Computed values

Formula  Symmetry  System  Theory  Average DOS within approximately ±0.2 eV of the Fermi level [states/eV per atom]  Energy relative to the unstrained structure [meV/atom]  Mean in-plane stress (negative in compression) [GPa]
trigonal InAlB2P4  #156  -4.5% (0001) biaxial strain, out-of-plane dimension fixed  r2SCAN  0.189  51.75  -11.54